Fe3Pt4PdNi4 (Pm), neutral Ni vacancy (next to 4 Fe, 4 Ni, 2 Pd and 2 Pt), 24-atom cell
functional: HSE06
D(E) averaged from about 0.4 eV below to about 0.4 eV above E_F: 0.271 states/eV per atom
spin polarization around the Fermi energy: -23.26 %
net spin magnetization integrated over the cell: 31.79 μ_B
maximum local spin moment: 3.679 μ_B